Pr$_2$ScRhO$_6$ (No. 14) by DFT-PBEsol (remark: without LO-TO splitting) => highest zone-center phonon 675 cm-1
Na$_4$HgSb$_2$ (No. 166) by r²SCAN+rVV10 (remark: without LO-TO splitting) => highest zone-center phonon 192 cm-1
KAs$_4$O$_6$Cl (No. 191) by r²SCAN+rVV10 (remark: without LO-TO splitting) => highest zone-center phonon 820 cm-1
cubic perovskite barium metasilicate (No. 221) by hybrid DFT (HSE06) (remark: without LO-TO splitting) => highest zone-center phonon 543 cm-1
Na$_2$PtTe$_2$ (No. 71) by r²SCAN+rVV10 (remark: without LO-TO splitting) => highest zone-center phonon 190 cm-1
Na$_2$Pb$_2$O$_3$ (No. 199) by DFT (r2SCAN) (remark: without LO-TO splitting) => highest zone-center phonon 546 cm-1
Pb$_2$SnF$_6$ (No. 62) by r²SCAN+rVV10 (remark: without LO-TO splitting) => highest zone-center phonon 386 cm-1
Rb3TbF6 (I4/m) by DFT (r2SCAN) (remark: without LO-TO splitting) => highest zone-center phonon 481 cm-1
Ag$_3$NbTe$_4$ (No. 215) by r²SCAN+rVV10 (remark: without LO-TO splitting) => highest zone-center phonon 234 cm-1
indium(III) fluoride (InF$_3$) (No. 74) by DFT (r2SCAN) (remark: without LO-TO splitting) => highest zone-center phonon 618 cm-1
ordered Rb$_{0.5}$Li$_{0.5}$F (No. 122) by DFT (r2SCAN) (remark: without LO-TO splitting) => highest zone-center phonon 496 cm-1
NaZn$_4$P$_3$ (No. 166) by DFT (r2SCAN) (remark: without LO-TO splitting) => highest zone-center phonon 333 cm-1
NaLi$_2$Sb (No. 216) by DFT (r2SCAN) (remark: without LO-TO splitting) => highest zone-center phonon 279 cm-1
CdAlSbTe (No. 160) by DFT (r2SCAN) (remark: without LO-TO splitting) => highest zone-center phonon 302 cm-1
ZnPt(CN)4 (Pccm) by DFT (r2SCAN) (remark: without LO-TO splitting) => highest zone-center phonon 2291 cm-1
KMg2Cd2As3 (P-4m2) by DFT (r2SCAN) (remark: without LO-TO splitting) => highest zone-center phonon 269 cm-1
Ti(SCN)$_2$S (No. 1) by r²SCAN+rVV10 (remark: without LO-TO splitting) => highest zone-center phonon 2098 cm-1
potassium octafluorotantalate(V) (K$_3$TaF$_8$) (No. 186) by hybrid DFT (HSE06) (remark: without LO-TO splitting) => highest zone-center phonon 640 cm-1
NaAlSi$_2$O$_6$ (No. 96) by DFT (r2SCAN) (remark: without LO-TO splitting) => highest zone-center phonon 1152 cm-1
NaCu$_2$TaSe$_4$ (No. 111) by r²SCAN+rVV10 (remark: without LO-TO splitting) => highest zone-center phonon 300 cm-1
LiLa$_2$CuO$_4$ (No. 123) by DFT (r2SCAN) (remark: without LO-TO splitting) => highest zone-center phonon 723 cm-1
BaP$_2$O$_5$F$_2$ (No. 5) by DFT (LDA) (remark: without LO-TO splitting) => highest zone-center phonon 1256 cm-1
CaBe$_2$Cl$_6$ (No. 15) by r²SCAN+rVV10 (remark: without LO-TO splitting) => highest zone-center phonon 595 cm-1
ordered Mg$_{0.75}$Zn$_{0.25}$O (No. 221) by DFT (r2SCAN) (remark: without LO-TO splitting) => highest zone-center phonon 534 cm-1
MoSb$_2$O$_6$ (No. 7) by r²SCAN+rVV10 (remark: without LO-TO splitting) => highest zone-center phonon 957 cm-1
RhPS4 (C2/m) by r²SCAN+D4 (remark: without LO-TO splitting) => highest zone-center phonon 602 cm-1
GaSbO3 (Pc) by DFT (r2SCAN) (remark: without LO-TO splitting) => highest zone-center phonon 845 cm-1
potassium difluorodioxoiodate (KIO$_2$F$_2$) (No. 29) by r²SCAN+rVV10 (remark: without LO-TO splitting) => highest zone-center phonon 848 cm-1
In2TiO5 (Imm2) by DFT (r2SCAN) (remark: without LO-TO splitting) => highest zone-center phonon 790 cm-1
Al(N3)Cl2 (P-1) by r²SCAN+rVV10 (remark: without LO-TO splitting) => highest zone-center phonon 2302 cm-1
Na2Li7As3 (I4/mmm) by DFT-PBEsol (remark: without LO-TO splitting) => highest zone-center phonon 427 cm-1
sodium fluoroberyllate (Na$_2$BeF$_4$) (No. 14) by DFT (r2SCAN) (remark: without LO-TO splitting) => highest zone-center phonon 923 cm-1